First-principles data

SG4 run on Ta4Mg5 [No. 139] finished: cell volume per atom = 19.5 Å3/atom
vdW-DF2 run on SrMgAlSi3 [P3m1] finished: cell volume per atom = 21.8 Å3/atom
SevenNet-l3i5 (machine-learned potential) run on Ni3FeCo4 [No. 187] finished: cell volume per atom = 10.9 Å3/atom
PET-MAD-S 1.6 (machine-learned potential) run on AlCuZr [No. 187] finished: cell volume per atom = 16.9 Å3/atom
r2SCAN meta-GGA run on B5PAs2Sb2 [Imm2] finished: cell volume per atom = 14.9 Å3/atom
r2SCAN meta-GGA run on In2AgSbTe2 [No. 36] finished: cell volume per atom = 34.9 Å3/atom
r2SCAN meta-GGA run on Al4PtRhCo [No. 12] finished: cell volume per atom = 14.1 Å3/atom
GGA-PBEsol run on BaNa4As2 [No. 166] finished: cell volume per atom = 26.5 Å3/atom
GGA-PBEsol run on Bi2Gd2S3O3 [No. 8] finished: cell volume per atom = 21.9 Å3/atom
SevenNet-0 (machine-learned potential) run on BiSbO3 [P21] finished: cell volume per atom = 17.2 Å3/atom
GGA-PBEsol run on Y3PbGeSi2 [P-1] finished: cell volume per atom = 22.2 Å3/atom
HSE06 hybrid DFT run on NaRhS2 [P-3m1] finished: cell volume per atom = 17.7 Å3/atom
GGA-PBEsol run on Pt7PdCo [No. 42] finished: cell volume per atom = 14.5 Å3/atom
r2SCAN meta-GGA run on Y4Si5Ge [No. 12] finished: cell volume per atom = 20.3 Å3/atom
GGA-PBEsol run on Pd13Ni2 [P-1] finished: cell volume per atom = 14.1 Å3/atom
r2SCAN meta-GGA run on FrZnBi [P-6m2] finished: cell volume per atom = 40.4 Å3/atom